First-principles data

1. Sn4Pd3Fe2Ti3Hf (P4_2mc, tetragonal), (001) facet: r2SCAN meta-GGA specific surface energy 1.4 J m-2
2. ordered Sn0.75Si0.25 (P-1, triclinic): r2SCAN meta-GGA V/N 31 Å^3/atom
3. Ca4SiO2 (P4/nmm): r2SCAN meta-GGA net magnetization 0.0 Bohr magnetons per atom
4. MnAs2Te4 (R-3m, rhombohedral): r2SCAN+rVV10 density ρ 5.92 g cm⁻³, energy above the convex hull of competing phases 55 meV/atom, atomisation energy per atom 2.92 eV atom⁻¹
5. BePtSe3 (P3m1): r2SCAN+rVV10 density ρ 7.49 g cm⁻³, atomisation energy per atom 4.22 eV atom⁻¹, density of states at the Fermi energy 0.239 per eV per atom
6. La3Nb2Ge2 (Pmmm): r2SCAN meta-GGA net magnetization 0.1 Bohr magnetons per atom
7. 2H-YCuO2 (P63/mmc): r2SCAN meta-GGA density ρ 5.00 g cm⁻³, energy above the convex hull of competing phases 20 meV/atom, atomisation energy per atom 6.02 eV atom⁻¹
8. NiCo (P-3m1, trigonal): GGA-PBEsol V/N 10 Å^3/atom
9. Co3O5Te (P-1, triclinic): r2SCAN+U+rVV10 V/N 12 Å^3/atom
10. Zn2Hf (P6_3/mmc, hexagonal): r2SCAN meta-GGA heat of formation -0.3 eV atom⁻¹
11. Zn5CN2 (P222_1, orthorhombic): r2SCAN+rVV10 net magnetization 0.0 Bohr magnetons per atom
12. MoCrF7 (P2_1, monoclinic): r2SCAN+U density ρ 3.77 g cm⁻³, energy above the convex hull of competing phases 6 meV/atom